Calculated properties

aniline adsorbed on α-cristobalite SiO2(101) with 2.4 OSiMe3 and 2.4 OH per nm², coverage 0.61 per nm², intact / HSE06-D3//r2SCAN+rVV10 (remark: not checked against measurements; distant slab atoms move, so it may depend on the cell's size; one of several forms of this termination) / adsorption energy (negative if bound) -0.87 eV
InGaZnO4 in the amorphous state, In atom (bonded to 5 O and 1 H; to 5 O without the defect; 1.97 Å from the defect) at interstitial H (charge -1; as H on metal; nearest metals Ga at 1.8 Å, In at 2.0 Å, Ga at 2.9 Å, In at 2.9 Å and In at 3.0 Å) / LAK on r2SCAN geometries (remark: such values missed their lab check, which had only other elements; a learned potential made the glass; usually not the lowest form at this charge) / quadrupole coupling C_Q of ¹¹⁵In -222 MHz